DFT results

bare W(110) slab, reaction HfCl4 → HfCl3* + Cl* at a full inhibitor layer of trimethylamine (bound by NMe3 → C3H8N* + ½ H2; 3.4 per nm²), 1.48 nm² of surface per supercell by r²SCAN+rVV10 (remark: the inhibitors move aside, over an unknown barrier) -> Hf–Cl distance between the reacting atoms in the transition state 3.07 Å, Hf–W distance between the reacting atoms in the transition state 3.22 Å, Cl–W distance between the reacting atoms in the transition state 2.47 Å